DFT results

Q: What does mBEEF give for Sn₅SiGe₄ in Cm (remark: doubtful: it includes the strain energy of another functional's geometry)?
A: The mixing enthalpy with respect to Cm SnGe and Cm SnSi is 4.658 meV/atom.